When the reaction CCCCC* → CCCC* + C* on Si-terminated C54-TiSi2(111) is calculated with RPBE//rev-vdW-DF2 (remark: the surface itself rearranges; the barrier may be too low, as DFT didn't follow the whole path), the intrinsic activation energy of the surface step, from the adsorbed reactant is 1.51 eV.
When CH2OH* dissociation into CH2* and OH* on Ru(10-11) is calculated with r²SCAN+rVV10//rev-vdW-DF2 (remark: the same calculation in rev-vdW-DF2 missed its lab check), the intrinsic activation energy of the surface step, from the adsorbed reactant is 0.48 eV.
We ran rev-vdW-DF2 on Al(CH3)2Cl* dissociation into Al(CH3)Cl* and CH3* on Mo(111) (remark: this method missed its lab check) and found that its intrinsic activation energy of the surface step, from the adsorbed reactant is 0.49 eV and its apparent activation energy relative to the gas-phase reactant is -2.79 eV.
When the reaction CO* → C* + O* on N-terminated ε-TaN(10-11) is calculated with r²SCAN+rVV10//rev-vdW-DF2 (remark: the same calculation in rev-vdW-DF2 missed its lab check), the intrinsic activation energy of the surface step, from the adsorbed reactant is 0.67 eV and the apparent activation energy relative to the gas-phase reactant is -1.48 eV.